Calculated properties

Q: What does G0W0@ωB97X-D3(BJ)//ωB97X-D3(BJ) give for gaseous NbCl4(NHMe) (name: tetrachloro(methylamido)niobium) (remark: not checked against measurements)?
A: The vertical ionization energy from occupied level 7 (counted from the HOMO, degenerate levels as one) is 12.4 eV, the vertical ionization energy from occupied level 8 (counted from the HOMO, degenerate levels as one) is 12.9 eV, the vertical ionization energy from occupied level 9 (counted from the HOMO, degenerate levels as one) is 13.4 eV, the vertical ionization energy from occupied level 10 (counted from the HOMO, degenerate levels as one) is 13.5 eV, the vertical ionization energy from occupied level 11 (counted from the HOMO, degenerate levels as one) is 13.7 eV and the vertical ionization energy from occupied level 12 (counted from the HOMO, degenerate levels as one) is 13.8 eV.